Calculated properties

1. In₂BiSb [P4mm]: hybrid DFT (HSE06) (remark: doubtful: it includes the strain energy of another functional's geometry) energy of mixing from InBi and InSb in the P4/nmm structure 2.498 meV/atom